First-principles data

r2SCAN+rVV10 gives CuPt-ordered As2GaIn a ΔHf of -0.37 eV/atom. r²SCAN predicts that Sr2UN3Br (space group P4/nmm) has a ΔHf of -1.59 eV/atom. r²SCAN predicts that H2TcZr2 (space group I4/mmm, No. 139) has a ΔHf of -0.54 eV/atom. r2SCAN+rVV10 predicts that CsNaF2 (space group Fm-3m) has a ΔHf of -2.64 eV/atom. r2SCAN+rVV10 predicts that Te6TlY2 (space group I4/mmm, No. 139) has a ΔHf of -0.98 eV/atom. r2SCAN+rVV10 gives Hf2Cl7 (space group C2) a ΔHf of -2.08 eV/atom. r2SCAN+rVV10 predicts that H2NZr2 (space group P-3m1, No. 164) has a ΔHf of -1.21 eV/atom. HSE06 gives yttrium oxytungstate (space group P2/c, No. 13) a ΔHf of -3.13 eV/atom. In the lab, Y2WO6 (P2/c) shows a formation enthalpy of -2929 kJ/mol, or -3.373 eV/atom. r2SCAN+rVV10 predicts that AuBi2Pd4 (space group C2/m, No. 12) has a ΔHf of -0.22 eV/atom. r²SCAN gives LaO6TaTi (space group P312, No. 149) a ΔHf of -3.47 eV/atom. r2SCAN+D4 predicts that silver monoiodide (space group P-3m1, No. 164) has a ΔHf of -0.29 eV/atom. Measurements on AgI (phase not stated) find a formation enthalpy of -61.84 kJ/mol (298 K). r2SCAN+rVV10 gives BiNbS2 (space group P-6m2, No. 187) a ΔHf of -0.97 eV/atom. rev-vdW-DF2 predicts that tin(II) bromide iodide (space group P2_1/c, No. 14) has a ΔHf of -0.65 eV/atom. r2SCAN+rVV10 predicts that Sr5La2O4F8 (space group P-1) (no spin) has a ΔHf of -3.92 eV/atom. r²SCAN gives KPt3(CN)7 (space group C2221) a ΔHf of 0.06 eV/atom. HSE06+D3 gives PtSbAs (space group P213) a ΔHf of -0.65 eV/atom.